Simulation summary

pristine Cu(111), surface Cu atom (bonded to 9 Cu, and to 2 C of the adsorbate; 0.1 Å below the adsorbate-free surface's top heavy atom) beside the adsorbed product of the step C5H5* → C5H4* + H* (earlier: Cp is adsorbed alone), adsorbed at a surface density of 1.14 × 10¹⁴ per cm² | r²SCAN ΔSCF on r²SCAN+rVV10 geometries (remark: its lab check passed, but had no case like this; the product may have lower forms) | Cu 2p3/2 binding energy (referenced to the Fermi level, calibrated to one measured line): 932.82 eV | binding energy offset of the copper 2p3/2 photoemission peak from the substrate's own peak: 0.02 eV | initial-state Cu 2p3/2 chemical shift referenced to the substrate signal: 0.04 eV | final-state component of the Cu 2p3/2 CLS (referenced to the substrate line): -0.02 eV